DFT results

Cs$_{3}$K$_{2}$AgSb$_{2}$ (space group R-3m) by DFT-r2SCAN → r2SCAN gap without SOC 1.66 eV
ZnScInSe3 (space group P21/m) by DFT-r2SCAN → r2SCAN gap without SOC 1.04 eV
Li$_{3}$GaRh$_{2}$O$_{6}$ (space group C2/m) by DFT-r2SCAN → r2SCAN gap without SOC 2.21 eV
wurtzite magnesium sulfide (space group P6$_{3}$mc) by DFT-r2SCAN → r2SCAN gap without SOC 4.15 eV
SeF (space group P1) by DFT-r2SCAN → r2SCAN gap without SOC 1.74 eV
Pa$_{2}$MoO$_{6}$ (space group I4/mmm) by DFT-r2SCAN → r2SCAN gap without SOC 0.13 eV
C$_{5}$H$_{11}$KO$_{8}$S (space group P2$_{1}$) by DFT-r2SCAN → r2SCAN gap without SOC 5.98 eV
Tl$_{3}$As$_{2}$Br$_{9}$ (space group Cm) by DFT-r2SCAN → r2SCAN gap without SOC 2.07 eV
C$_{3}$H$_{7}$NO$_{4}$ (space group Pna2$_{1}$) by DFT-r2SCAN → r2SCAN gap without SOC 3.49 eV
K2Pt(OH)6 (space group P-3) by DFT-r2SCAN → r2SCAN gap without SOC 3.11 eV
C$_{14}$H$_{28}$N$_{12}$O$_{10}$ (space group P-1) by DFT-r2SCAN → r2SCAN gap without SOC 4.73 eV
ZnTiSiO$_{5}$ (space group Cc) by DFT-r2SCAN → r2SCAN gap without SOC 3.46 eV
Na4UO5 (space group I4/m) by DFT-r2SCAN → r2SCAN gap without SOC 2.40 eV
ordered Cs$_{0.5}$Rb$_{0.5}$CdF$_{3}$ (space group P4/mmm) by DFT-r2SCAN → r2SCAN gap without SOC 4.06 eV
PbBi$_{2}$MgO$_{6}$ (space group R3) by DFT-r2SCAN → r2SCAN gap without SOC 2.53 eV
Ca$_{2}$CdSnBr$_{8}$ (space group P2/m) by DFT-r2SCAN → r2SCAN gap without SOC 2.92 eV
KNa$_{2}$P (space group Pmmn) by DFT-r2SCAN → r2SCAN gap without SOC 0.77 eV
PbSnS$_{2}$ (space group Pmc2$_{1}$) by DFT-r2SCAN → r2SCAN gap without SOC 1.01 eV [expt.: PbSnS2 (Pnma): optical gap = 1.05 eV]
ZnInBr$_{3}$ (space group P1) by DFT-r2SCAN → r2SCAN gap without SOC 3.25 eV
queitite (Pb$_{4}$Zn$_{2}$Si$_{3}$O$_{11}$(SO$_{4}$)) by DFT-r2SCAN → r2SCAN gap without SOC 3.97 eV
MgH2P2O7 (space group C2/c) by DFT-r2SCAN → r2SCAN gap without SOC 6.73 eV
KLi$_{2}$LaCl$_{6}$ (space group R3) by DFT-r2SCAN → r2SCAN gap without SOC 4.72 eV
Cs$_{2}$Mg(SeO$_{4}$)$_{2}$·6H$_{2}$O Tutton's salt by DFT-r2SCAN → r2SCAN gap without SOC 4.91 eV
K$_{4}$BiH (space group Cmcm) by DFT-r2SCAN → r2SCAN gap without SOC 1.27 eV
C$_{8}$H$_{10}$ (space group P2$_{1}$/c) by DFT-r2SCAN → r2SCAN gap without SOC 4.49 eV
Sr$_{4}$P$_{2}$Se (space group Fd-3m) by DFT-r2SCAN → r2SCAN gap without SOC 1.47 eV
C5H5ClN2 (space group P21/c) by DFT-r2SCAN → r2SCAN gap without SOC 3.10 eV
CsTlRe$_{2}$O$_{8}$ (space group P-3m1) by DFT-r2SCAN → r2SCAN gap without SOC 4.05 eV
Rb$_{3}$Y$_{2}$ScS$_{6}$ (space group C2/m) by DFT-r2SCAN → r2SCAN gap without SOC 2.47 eV
C13H12O4 (space group P21) by DFT-r2SCAN → r2SCAN gap without SOC 2.93 eV
TlScCl4 (space group P2/c) by DFT-r2SCAN → r2SCAN gap without SOC 3.63 eV
YCuSeS (space group P3m1) by DFT-r2SCAN → r2SCAN gap without SOC 1.49 eV